Simulation summary

compound & space group & system & theory & result & experiment \\
\hline
HfTiN & Cmmm & - & DFT-PBEsol & a 6.948 Å; b-axis lattice constant 7.491 Å; lattice parameter c 3.122 Å & - \\
trigonal GaInAsSb & P3m1 & - & DFT-PBE & a 4.371 Å; lattice parameter c 7.264 Å; ρ$_{calc}$ 5.267 g/cm^3; average distance from each atom to its closest neighbor 2.656 Å; closest atom–atom distance 2.624 Å & - \\
KInS2 & R-3m & - & DFT (r2SCAN) & a 3.901 Å; lattice parameter c 21.86 Å; ρ$_{calc}$ 3.769 g/cm^3; average distance from each atom to its closest neighbor 2.790 Å; closest atom–atom distance 2.666 Å & a = 3.875, c = 21.794 Å (α-NaFeO2 type, normal conditions, quenched high-pressure phase) \\
triclinic SiGe$_3$N$_4$O$_2$ & P1 & S atom occupying a N lattice site (S$_{N}$) (site 2 of 4), 1 in 12 & DFT-PBE & a 5.161 Å; b-axis lattice constant 5.632 Å; lattice parameter c 5.501 Å; mean distance between the dopant and its 3 nearest neighbours 2.292 Å; change in cell volume per atom 3.202 % & - \\
Nb3C2I & P-3m1 & W substituting for Nb (3-fold site), 8.33% W & DFT-PBEsol & a 3.239 Å; lattice parameter c 9.441 Å; mean distance between the dopant and its 3 nearest neighbours 2.088 Å; change in cell volume per atom -0.514 % & - \\
PdAu & R-3m & Ga substituting for Au, 1 in 16 & DFT-PBEsol & a 2.825 Å; lattice parameter c 13.57 Å; mean distance between the dopant and its 12 nearest neighbours 2.773 Å; change in cell volume per atom -0.606 % & - \\
L21 AlCo$_2$V & - & - & DFT-PBEsol & a 5.685 Å; ρ$_{calc}$ 7.078 g/cm^3; average distance from each atom to its closest neighbor 2.462 Å; closest atom–atom distance 2.462 Å & a = 5.77 Å (L2_1/B2, partial B2 disorder) \\
TaVN2 & P-6 & - & DFT-PBEsol & a 5.040 Å; lattice parameter c 5.634 Å; ρ$_{calc}$ 10.45 g/cm^3; average distance from each atom to its closest neighbor 1.975 Å; average nearest-neighbor distance around Ta (CN = 6) 2.127 Å & - \\